Simulation summary

amorphous HfO2 with 6.7 OH per nm², surface O atom (bonded to Hf, and to Zr of the adsorbate; level with the adsorbate-free surface's top heavy atom) beside the adsorbed product of the step O-H* + ZrCl4 → O-ZrCl3* + HCl, coverage 0.84 per nm² by PBEsol ΔSCF on r2SCAN+rVV10 geometries (remark: its lab check passed, but had no case like this; one small patch, and a learned potential made the glass; the product may have lower forms) → O 1s binding energy (referenced to the vacuum level of the adsorbate-free surface, calibrated to one measured line) 534.84 eV, O 1s CLS relative to the substrate component 0.33 eV
bare (0001) surface of α-Al<sub>2</sub>O<sub>3</sub>, surface O atom (bonded to 3 Al, and to Ti of the adsorbate; level with the adsorbate-free surface's top heavy atom; O-Al 1.83 to 2.09 Å, O-adsorbate Ti 1.98 Å; one of 2 alike) beside intact adsorbed TiI4, coverage 0.73 × 10¹⁴ cm⁻² by PBEsol ΔSCF on r2SCAN+rVV10 geometries (remark: its lab check passed, but had no case like this; partly dissociated, with a bond stretched by over 18%; at best metastable, as a reacted form is lower) → O 1s binding energy (referenced to the vacuum level of the adsorbate-free surface, calibrated to one measured line) 536.26 eV, O 1s CLS relative to the substrate component 0.79 eV
hydroxylated bixbyite Y2O3(111), with 3.1 bridging OH per nm², surface O atom (bonded to H and 3 Y; 0.3 Å below the adsorbate-free surface's top heavy atom) beside reacted SiMe3Cl (split into C3H9Si (on O) and Cl (on Y)), coverage 0.52 per nm² by r2SCAN ΔSCF on r2SCAN+rVV10 geometries (remark: its lab check passed, but had no case like this; other products may be lower) → O 1s binding energy (referenced to the vacuum level of the adsorbate-free surface, calibrated to one measured line) 535.98 eV, O 1s CLS relative to the substrate component 3.09 eV, O 1s XPS shift due to initial-state effects, measured from the substrate's own peak 1.82 eV, final-state relaxation term in BE(O 1s) − BE(substrate O 1s) 1.27 eV
a-Si<sub>2</sub>N<sub>2</sub>O terminated by NH<sub>2</sub> (1.7 nm⁻²), OH (3.4 nm⁻²) and NH (3.4 nm⁻²), O atom (bonded to H and C; donating an H bond to O) of intact adsorbed hexafluoroacetylacetone (enol), coverage 0.85 × 10¹⁴ cm⁻² by r2SCAN ΔSCF on r2SCAN+rVV10 geometries (remark: its lab check passed, but had no case like this; one small patch, and a learned potential made the glass; the surface is metastable, as it has a lower form; at best metastable, as a reacted form is lower) → O 1s binding energy (referenced to the vacuum level of the adsorbate-free surface, calibrated to one measured line) 537.79 eV, O 1s CLS relative to the substrate component 1.44 eV, O 1s XPS shift due to initial-state effects, measured from the substrate's own peak 0.80 eV, final-state relaxation term in BE(O 1s) − BE(substrate O 1s) 0.64 eV